HSE06 on r2SCAN geometries gives a Ga atom (bonded to 4 O; 3.84 Å from the defect) at an O vacancy holding one H (charge -1; as H on metal; the missing O was bonded to 3 In; nearest metals In at 2.0 Å, In at 2.2 Å, In at 2.3 Å, Ga at 3.2 Å and Zn at 3.6 Å) in low-density a-InGaZnO4 (ρ = 4.75 g/cm³) (remark: such values missed their lab check; a learned potential made the glass; it may ionize in a larger cell; metals trap two of the electrons, and in HSE06 such forms are almost never as stable as charge +1) a gallium-71 quadrupolar coupling C_Q of -23.8 MHz.